Q: What does DFT (PBEsol) give for SrMg$_{2}$InGe in I4mm?
A: The volume per atom is 25.0 Å^3/atom.

Task: estimate the DFT (PBEsol) result for SrAlP$_{2}$O$_{8}$ in C2/m.
Answer: volume per atom 12.4 Å^3/atom

Task: estimate the HSE06+D3(BJ) result for Nb$_{2}$VS$_{6}$ in Cm.
Answer: volume per atom 17.8 Å^3/atom

Task: estimate the r²SCAN+rVV10 result for Y3Te2S2 in C2/m.
Answer: volume per atom 27.6 Å^3/atom

Task: estimate the HSE06+D3 result for ordered PtSe$_{0.25}$S$_{1.75}$ in Pm.
Answer: volume per atom 19.5 Å^3/atom

Task: estimate the HSE06 hybrid DFT result for Cu$_{2}$In$_{2}$TeS$_{3}$ in C2.
Answer: volume per atom 23.5 Å^3/atom

Q: What does DFT (PBEsol) give for KCd$_{2}$F$_{5}$ in Immm?
A: The volume per atom is 14.6 Å^3/atom.

Q: What does PET-OMat-S (machine-learned potential) give for Co2NiPt2 in Amm2?
A: The volume per atom is 12.9 Å^3/atom.